formula  case  theory  remark  result
acid hydrolysis of the Al–O bond in the Al2O3 cluster model AlCl2(H2O)-OAl(OH)2(H2O) by aqueous H3O⁺  1 M etchant, +3 explicit H2O, hydrolytic cleavage  ωB97M-V/C-PCM//B3LYP-D4  this method missed its lab check; the metal has fewer neighbors than in many solids, so may react far more easily than its film; the metal may hold too few waters; ωB97M-V's barriers on metals are below measured ones; forms with a further bridge, which can be much lower, were left out  Gibbs energy of activation at 25 °C taken as the largest increase from the reactants or any preceding minimum 31.0 kJ/mol; log10 of the reaction rate per bond in 1/s from the Eyring equation at 25 °C with 1 M etchant 7.4
the aqueous cleavage of the Ga-O bond of GaCl2(H2O)-OGa(OH)2(H2O) (a cluster model of Ga2O3) by water  3 further explicit waters, in pure water, hydrolysis  PBE0-D3(BJ)/SMD//B3LYP-D4  this method missed its lab check; the metal has fewer neighbors than in many solids, so may react far more easily than its film; the metal may hold too few waters; ωB97M-V's barriers on metals are below measured ones; forms with a further bridge, which can be much lower, were left out  Gibbs energy of activation at 25 °C taken as the largest increase from the reactants or any preceding minimum 34.8 kJ/mol; log10 of the per-bond transition state theory rate in s⁻¹ at 25 °C in pure H2O 6.7